reconstructed clean monoclinic HfO2(001) after replacing O with S at a density of 11.4 per nm², recoil ejection of S from the surface, S atom 1.84 Å below the topmost atom, with 6 S-Hf bonds to the surface, 10.09 eV recoil along the outward surface normal, 1.06 nm² cell, 0 K, single trajectory
functional: r2SCAN molecular dynamics
S height change z(6.99 fs) − z(0): 0.54 Å
S height change z(14.35 fs) − z(0): 1.08 Å
S height change z(21.02 fs) − z(0): 1.52 Å
S height change z(30.2 fs) − z(0): 2.05 Å
S height change z(41.37 fs) − z(0): 2.58 Å
S height change z(52.92 fs) − z(0): 3.00 Å